r2SCAN run on MnFe2Ir [P4/mmm] (remark: metallic, and in good metals electrons carry most of the heat) finished: K/μ = 1.71, longitudinal sound velocity = 5.31 km/s, speed of sound (transverse waves) = 3.04 km/s, average acoustic velocity = 3.38 km/s, θ_Debye = 430 K, κph,min = 1.2 W/(m·K)
r2SCAN run on Ti₅PtSb₂ (titanium platinum antimonide) [I4/mcm] (remark: metallic, and in good metals electrons carry most of the heat) finished: K/μ = 2.02, longitudinal sound velocity = 5.31 km/s, speed of sound (transverse waves) = 2.90 km/s, average acoustic velocity = 3.23 km/s, θ_Debye = 368 K, κph,min = 0.90 W/(m·K)